WC gives hexagonal bismuth tantalum selenide BiTaSe4 in P-6m2, #187 (+1.5% biaxial strain parallel to (0001)) an average DOS within approximately ±0.2 eV of the Fermi level of 0.783 states/eV per atom.